First-principles data

Within DFT-PBE, Sb2RhCoO6 [#99] (remark: doubtful: it includes the strain energy of another functional's geometry) is found to have an energy of formation of -0.7 eV/atom.
DyFePd4 [#187] was studied in PET-OMat-S (machine-learned potential), where its energy of formation equals -0.4 eV/atom.
AuCuAl4 [#66] was studied in DFT-PBEsol, where its energy of formation equals -0.2 eV/atom.
CrMnCl6 [#146] was studied in rev-vdW-DF2, where its energy of formation equals -1.2 eV/atom.
Within PBE+U, BaCrB3O7 [Cmme] is found to have an energy of formation of -2.9 eV/atom.
Ti2NbN3 [#12] (C2/m-type order, 50% pairs of dissimilar atoms) was studied in DFT-r2SCAN, where its energy of formation equals -1.7 eV/atom.
SnZnO2 [#156] was studied in PBE+D3 (remark: doubtful: it includes the strain energy of another functional's geometry), where its energy of formation equals -1.2 eV/atom.
MgPbSn2O6 [P4/mmm] was studied in DFT-PBE (remark: doubtful: it includes the strain energy of another functional's geometry), where its energy of formation equals -1.4 eV/atom.
Within MACE-MPA-0 (machine-learned potential), Ag2InScO4 [#164] is found to have an energy of formation of -1.8 eV/atom.
La2O3 [P6/mmm] (started as P-62m) was studied in DFT-PBE (remark: doubtful: it includes the strain energy of another functional's geometry), where its energy of formation equals -3.2 eV/atom. When La2O3 (A-type (hexagonal), P-3m1) is measured, the formation enthalpy is -1793 kJ/mol (298.15 K, combustion calorimetry).
Within DFT-PBEsol, ReSSe [#186] (remark: doubtful: it includes the strain energy of another functional's geometry) is found to have an energy of formation of -0.3 eV/atom.
K2WTlF6 [#225] was studied in DFT-PBEsol, where its energy of formation equals -2.0 eV/atom.
VTaNbC3 [#156] was studied in DFT-PBE (remark: doubtful: it includes the strain energy of another functional's geometry), where its energy of formation equals -0.5 eV/atom.
Within DFT-PBE, InGa4AlAs6 [#156] is found to have an energy of formation of -0.3 eV/atom.
SnSi7C4 [P3m1] was studied in rev-vdW-DF2, where its energy of formation equals 0.1 eV/atom.
AlCl3 [#221] was studied in PBE+D3(BJ) (remark: doubtful: it includes the strain energy of another functional's geometry), where its energy of formation equals -1.3 eV/atom. Experimentally, AlCl3 (C2/m) has a formation enthalpy of -704.2 kJ/mol (298.15 K).
Li4NaF5 [#139] was studied in SevenNet-l3i5 (machine-learned potential), where its energy of formation equals -2.9 eV/atom.
Within DFT-r2SCAN, SnGeS3Se [#46] is found to have an energy of formation of -0.3 eV/atom.
LaCo2GeSi [I4mm] was studied in DFT-PBEsol, where its energy of formation equals -0.6 eV/atom.
A 2D sheet of CdInAlS4 was studied in SevenNet-0 (machine-learned potential), where its energy of formation equals -0.7 eV/atom.
Within PBE+D3(BJ), MgCdZnO3 [#156] (remark: doubtful: it includes the strain energy of another functional's geometry) is found to have an energy of formation of -1.7 eV/atom.
rutile-type ZrO2 [#136] was studied in DFT-r2SCAN (remark: doubtful: it includes the strain energy of another functional's geometry), where its energy of formation equals -3.7 eV/atom. In the lab, ZrO2 (phase not stated) shows a formation enthalpy of -1100.6 kJ/mol (298 K).
Zn2SeTe [#156] was studied in DFT-PBE, where its energy of formation equals -0.6 eV/atom.
TiPtSe4 [P-3m1] was studied in DFT (LDA) (remark: doubtful: it includes the strain energy of another functional's geometry), where its energy of formation equals -0.8 eV/atom.
Li2CdSb [Fm-3m] was studied in PET-MAD-S 1.6 (machine-learned potential), where its energy of formation equals -0.4 eV/atom.
SiC2O6 [#21] was studied in DFT-PBEsol, where its energy of formation equals -1.5 eV/atom.
Within SCAN, TiTa3Nb2C3 [Cm] (remark: doubtful: it includes the strain energy of another functional's geometry) is found to have an energy of formation of -0.6 eV/atom.
TaNiSi [F-43m] was studied in DFT-PBEsol, where its energy of formation equals -0.4 eV/atom.
FePtCo6 [#123] was studied in DFT-PBEsol, where its energy of formation equals 0.0 eV/atom.
Within PBE+D3, CdHg2Zn3Se6 [#8] is found to have an energy of formation of -0.5 eV/atom.
TaMoN2 [#187] was studied in revTPSS, where its energy of formation equals -0.7 eV/atom.
Within DFT-PBE, Y2TaAsO8 [Cm] is found to have an energy of formation of -2.7 eV/atom.